First-principles data

Crystal; Symmetry; System; Theory; Remark; Result; observed
orthorhombic Zr₄SiN₂; Cmcm; -; r²SCAN; -; "resistivity at 300 K of a square wire 8 nm wide in r2SCAN, with any correction for spin-orbit coupling 56.5 μΩ cm; Drude lifetime of the electrons at 300 K in r2SCAN, with any correction for spin-orbit coupling 8.7 fs; phonon-limited resistivity at 77 K by Ziman's formula in r2SCAN, with any correction for spin-orbit coupling 7.38 μΩ cm; plasma energy in r2SCAN, with any correction for spin-orbit coupling 2.88 eV; rise of the phonon-limited resistivity with temperature at 300 K in r2SCAN, with any correction for spin-orbit coupling 0.407 % per K; ratio of the highest to the lowest resistivity by direction in r2SCAN, with any correction for spin-orbit coupling 2.80"; -
tetragonal Ta₃Mo₅; P4/mmm; spin-orbit: if heavy; the Boltzmann equation for a metal (on r2SCAN's electron-phonon coupling, with PBEsol's spin-orbit correction); -; "phonon-limited resistivity at 300 K in r2SCAN, with any correction for spin-orbit coupling 5.71 μΩ cm; phonon-limited resistivity at 300 K along the best direction 4.94 μΩ cm; ratio of the highest to the lowest resistivity by direction 1.68; mean free path of electrons at 300 K in r2SCAN, with any correction for spin-orbit coupling 18.6 nm; Drude lifetime of the electrons at 300 K in r2SCAN, with any correction for spin-orbit coupling 20.5 fs; resistivity at 300 K of a square wire 8 nm wide in r2SCAN, with any correction for spin-orbit coupling 16.0 μΩ cm"; -
orthorhombic Dy₃CS₂; Immm; -; isotropic Eliashberg theory in r2SCAN; -; superconducting temperature by isotropic Eliashberg theory in r2SCAN, with any correction for spin-orbit coupling 0.3 K; -
tetragonal Y₃Si₆N₁₁; P4bm; -; r²SCAN; -; bulk modulus 153 GPa; -
monoclinic Ca₂Ni₃O₈; C2/m; -; r2SCAN+U+rVV10; -; volume 10.9 Å³/atom; -
Sr2Hf3O8; C2/m; gap: HSE06, wavelength: 589, thickness: 500; an independent-particle absorption spectrum (r2SCAN, shifted to HSE06's gap); -; "calculated height of the onset of absorption above the band gap 0.27 eV; refractive index at 589 nm 1.89; birefringence at 589 nm 0.080"; -
monoclinic Ni₃Cu₁₃; C2/m; -; r²SCAN; -; volume 11.2 Å³/atom; -
scheelite LuVO₄; -; temperature: 300, grain: 20; GGA-PBEsol; -; lattice thermal conductivity along c at 300 K by the Boltzmann equation in PBEsol 4.93 W/(m K); LuVO4 (zircon type, I41/amd): thermal conductivity 9.77 W/(m K) (along c)
monoclinic Cs₄FeMo₃O₁₂; Cc; -; HSE06, on the structure from r2SCAN+U, of the electrons alone, at long wavelengths; -; "birefringence 0.036; refractive index 1.705"; -
Cs2CrO4; Pnma; (001) surface, no spin; r²SCAN; -; ionization energy 5.37 eV; -
trigonal BaSb₂O₆; P3̄1m; -; Boltzmann equation in r2SCAN; -; "share of the lattice thermal conductivity that is tunnelling between modes at 300 K by the Boltzmann equation in r2SCAN 2.28 %; ratio of the best direction's lattice thermal conductivity to the worst's at 300 K by the Boltzmann equation in r2SCAN 2.67; lattice thermal conductivity in its worst direction at 300 K by the Boltzmann equation in r2SCAN 3.98 W/(m K); mean width of the phonons, as a share of their frequency, at 300 K by the Boltzmann equation in r2SCAN 0.92 %; mean lattice thermal conductivity in r2SCAN at 300 K 8.42 W/(m K)"; -
cubic Ho₂Hf₂O₇; Fd3̄m; -; r²SCAN; -; "shear modulus 105 GPa; Young's modulus 266 GPa"; -
thortveitite-type In₂Si₂O₇; -; -; an independent-particle absorption spectrum (r2SCAN, shifted to HSE06's gap); -; "calculated height of the onset of absorption above the band gap 0.21 eV; birefringence at 589 nm 0.069; refractive index at 589 nm 1.76"; -
triclinic Na₄SiO₄; P1̄; (312̄) slab; r²SCAN; -; surface energy 0.66 J/m2; -
C49 TiSi₂; -; (131) slab; r²SCAN; -; surface energy 1.64 J/m2; -
rhombohedral KIrS₂; R3̄m; -; AMSET (on HSE06's bands); -; "mobility of electrons in the photodiode 106.9 cm²/(V s); mobility of holes in the photodiode 22.9 cm²/(V s)"; -
CsSn6Te8; C2/m; -; r2SCAN+rVV10; -; energy of formation -0.38 eV/atom; -
trigonal Ba₃MgTa₂O₉; P3̄m1; temperature: 300; HSE06; -; "lattice thermal conductivity in its best direction at 300 K by the Boltzmann equation in HSE06 5.87 W/(m K); mean lattice thermal conductivity with one isotope of each element at 300 K by the Boltzmann equation in HSE06 5.61 W/(m K); share of the heat-carrying phonons' scattering that is by four-phonon collisions at 300 K by the Boltzmann equation in HSE06 7.0 %; free path beyond which half of the heat is carried at 300 K by the Boltzmann equation in HSE06 23.9 nm; lattice thermal conductivity along a at 300 K by the Boltzmann equation in HSE06 5.87 W/(m K); lattice thermal conductivity along b at 300 K by the Boltzmann equation in HSE06 5.87 W/(m K)"; -
Cd4ZnSe5; R3m; -; AMSET without the carriers' screening of phonons (r2SCAN's bands fitted to HSE06's, with spin-orbit coupling); -; "share of polar phonons in the pure crystal's scattering of holes at 600 K 94 %; ratio of the best axis's peak power factor with holes at 600 K by AMSET to the worst axis's at that doping 1.9; peak power factor with holes at 600 K by AMSET along the best axis 8.0 μW/(cm K²); conductivity with 10¹⁹ holes per cm³ at 600 K by AMSET 14 S/cm; mobility with 10¹⁹ holes per cm³ at 600 K by AMSET 9 cm²/(V s)"; -
Mg2IrSn; P63/mmc; -; r²SCAN; -; "shear modulus 49 GPa; Young's modulus 127 GPa"; -
monoclinic Cu₂ScSe₃; C2/m; -; r²SCAN; -; "density 5.40 g/cm³; energy above competing phases 48 meV/atom; cohesive energy 4.12 eV/atom; states at Fermi level 0.50 per eV per atom"; -
V₅SiB₂ T2 phase; -; wavelength: 350, thickness: 10; PBEsol, for the best-conducting or the mean polarisation; above a zero of ε1 at 0.38 eV that is too damped to count; energy of the lowest plasmon for the best-conducting or the mean polarisation 21.24 eV; -
tetragonal LiInO₂; -; -; r²SCAN; -; "density 5.86 g/cm³; energy above competing phases -42 meV/atom; cohesive energy 4.36 eV/atom"; -
trigonal AlSiCN; P3m1; -; Meep, on r2SCAN with the gap of HSE06; -; "wire-grid extinction ratio at 193 nm 18.0 dB; wire-grid transmittance at 193 nm 4 %"; -
monoclinic Na₃TlFe₂O₆; C2/m; -; HSE06; without scattering by spins; "lattice thermal conductivity along a at 300 K by the Boltzmann equation in HSE06 3.96 W/(m K); lattice thermal conductivity along b at 300 K by the Boltzmann equation in HSE06 3.76 W/(m K); lattice thermal conductivity along c at 300 K by the Boltzmann equation in HSE06 2.96 W/(m K); mean lattice thermal conductivity with one isotope of each element at 300 K by the Boltzmann equation in HSE06 3.51 W/(m K); lattice thermal conductivity in its best direction at 300 K by the Boltzmann equation in HSE06 3.96 W/(m K)"; -
tetragonal NdPt₃B; P4mm; -; GGA-PBEsol; -; resistivity at 300 K of a square wire 8 nm wide 37.3 μΩ cm; -
PtTl2; I4/mcm; (301) surface; r²SCAN; perhaps lowered by a distortion; surface energy 0.44 J/m2; -
Y2ZnS; Cmcm; -; r²SCAN; -; volume 22.4 Å³/atom; -
monoclinic BaGe₇N₁₀; Pc; -; r²SCAN; -; "electronic permittivity 4.71; lowest optical vibration at Γ 29 cm⁻¹; highest vibration at Γ, with the longitudinal shift 992 cm⁻¹; mean frequency of the polar vibrations 48 cm⁻¹"; -
trigonal CaAl₂Ge₂; P3̄m1; -; r²SCAN; -; "root-mean-square Fermi velocity 3.48 10⁵ m/s; plasma frequency along a 1.03 eV; plasma frequency along b 1.03 eV; plasma frequency along c 0.56 eV"; -
chalcopyrite ZnSiP₂; I4̄2d; -; r2SCAN+rVV10; -; "density 3.44 g/cm³; energy above competing phases -161 meV/atom; cohesive energy 3.79 eV/atom"; density 3.35 g/cm³ (298 K, pycnometry)
PtSbTe; P213; -; GGA-PBEsol; -; "density 10.54 g/cm³; energy above competing phases 37 meV/atom; states at Fermi level 0.45 per eV per atom"; -